DFT results

crystal & space group & case & experiment & method & calculated smallest valence-to-conduction band gap at the same k-point [eV] \\
\hline
Na$_3$Y$_3$Se$_5$S & Cm & - & - & PBE0@PBE & 4.087 \\
β-Si3N4 & P63/m & +1.5% uniaxial strain along [0001] & unstrained Si3N4 (γ, spinel, Fd-3m): band gap = 5.05 eV & PBE+D3 & 4.155 \\